First-principles data

trigonal Cu2 Ga1 O4 Sc1 in No. 164, at 6 GPa by r²SCAN → computed lowest direct bandgap 2.277 eV